melt-quenched amorphous InGaZnO₄ (quench rate 3 K/ps), O atom (bonded to 1 In and 2 Zn; 3.77 Å from the defect) at an O vacancy (charge 0; the missing O was bonded to 1 In, 1 Ga and 2 Zn; nearest metals Zn at 1.7 Å, Ga at 1.8 Å, Zn at 2.3 Å, In at 2.4 Å and Zn at 2.9 Å) | HSE06 on r2SCAN geometries (remark: such values missed their lab check; a learned potential made the glass) | ¹⁷O QCC (C_Q) 3.80 MHz